Task: estimate the SevenNet-0 (machine-learned potential) result for Ga3AlPN3 (Pm) (+1.6% uniaxial strain along [100]).
Answer: lowest zone-center optical phonon frequency (negative if imaginary) 92.11 cm^-1

Q: What does HSE06 hybrid DFT give for hexagonal CaZnSn (P63mc, no. 186)?
A: The lowest zone-center optical phonon frequency (negative if imaginary) is 89.22 cm^-1.